DFT results

Q: What does PET-OMAD-S (machine-learned potential) give for Hf2ZrAlN [Cmc21, #36]?
A: The polycrystalline shear wave velocity is 2.870 km/s and the Debye temperature derived from elastic moduli is 371.8 K.

Task: estimate the DFT-LDA result for HfUN2 [P4/mmm, #123].
Answer: polycrystalline shear wave velocity 3.046 km/s and Debye temperature derived from elastic moduli 437.1 K